O-site N in amorphous In-Zn mixed oxide ([In]:[Zn] = 1:5), threefold O site in the pristine host, with Zn at 1.94 Å and In at 2.09 and 2.25 Å by HISS (remark: a learned potential made the glass; not checked against measurements, and a related check on crystals missed; one site in one model; may include the glass's own relaxation) → (1-/1+) charge transition level below the CBM 0.64 eV, (1-/1+) charge transition level above the VBM 2.39 eV
single Sb atom on free-standing graphene with a six-atom vacancy (one ring removed) whose 6 edge atoms are each terminated by one H by RPBE on r2SCAN+rVV10 geometries (remark: not checked against measurements; assumes that the spin changes freely) → penetration barrier through the sheet from the landing site 1.55 eV
AlN(0001) slab in which three of every four top aluminum atoms carry NH$_{2}$ and the fourth carries NH$_{3}$, reaction Ru(cymene)(chd) → Ru(cymene)* + chd (Ru(cymene)(chd) = (1,3-cyclohexadiene)(p-cymene)ruthenium), supercell area of 1.00 nm² by r2SCAN+rVV10 (remark: not checked against measurements; crowded by its periodic images; the polar slab has an unscreened field) → overall energy change of reaction from isolated reactants to isolated products 2.02 eV
Si$_{0.5}$Ge$_{0.5}$(100)-(2×1) surface, each dimer atom capped by one H, etch step (*Si)2(*SiH)GeF + HF(g) + H2O(g) → (*Si)(*SiH)GeF2 + *SiH + H2O(g) (HF breaking the Ge-Si back bond, with H2O as the proton's relay), initial Ge site coordination: 1 F at 1.76 Å + 3 Si at 2.40/2.41/2.45 Å, A$_{cell}$ = 1.22 nm² by transition-state theory on ωB97M-V//r2SCAN+rVV10 (remark: r2SCAN+rVV10 missed its lab check on barriers; one random arrangement of the alloy; other bonds change too) → log10 of the rate constant (s⁻¹) from the adsorbed state at 25 °C -21.5, log10 of the rate constant (s⁻¹) from the adsorbed state at 250 °C -7.3, log10 of the rate constant (s⁻¹) from the adsorbed state at 600 °C 0.3
bare Si(100) in the p(2×2) buckled-dimer reconstruction, W atom (in C5O5W; bonded to 5 C, and to Si of the surface) of reacted W(CO)6 (split into C5O5W (on Si) and CO (on Si)), θ = 0.85 nm⁻² by r2SCAN+rVV10 (remark: other products may be lower) → d$_{min}$(W–C) 1.95 Å, W-C bond length (max) 2.08 Å, distance from adsorbate W to the bonded surface Si atom 2.64 Å, vertical position with respect to the top non-H surface atom prior to adsorption 2.2 Å
OH-covered a-InGaZnO$_{4}$ with 6.9 OH nm⁻², reaction O-W(NtBu)2(NMe2)* + H2O → O-W(NtBu)2(OH)* + HNMe2 (co-reactant's ligand exchange; following O-H* + W(NtBu)2(NMe2)2 → O-W(NtBu)2(NMe2)* + HNMe2; the grafted W is bonded to one O and one OH of the surface), surface supercell of 1.16 nm² by r2SCAN+rVV10 (remark: one patch of a glass that a learned potential made) → zero-point vibrational energy (ZPVE) correction to the barrier height, measured from the adsorbed state -0.07 eV, ZPE correction to the transition state energy, referenced to the separated reactants 0.04 eV, ZPE shift of the initial-state adsorption energy (before reaction) 0.11 eV, ZPE correction to the reaction energy, separated reactants → separated products 0.08 eV
O-deficient, Al-doped monoclinic ZrO$_{2}$ (P21/c), 6.25% of cation sites holding Al and 1.56% of O sites empty for charge neutrality, -1% biaxial strain relative to the polar phase's (001) plane, lowest-energy orientation for this phase, one Zr$_{30}$Al$_{2}$O$_{63}$ SQS cell by r2SCAN+rVV10 → mean BEC of Al 3.36 e, mean BEC of Zr 5.25 e, mean BEC of O -2.61 e
the reaction IrCl2* → IrCl* + Cl* on Ir(111) by harmonic transition-state theory on r2SCAN+rVV10//rev-vdW-DF2 (remark: the same calculation in rev-vdW-DF2 missed its lab check on barriers) → log₁₀(k_−1/s⁻¹), reverse step, per site with θ = 1 for each reacting adsorbate, T = 300 °C 8.0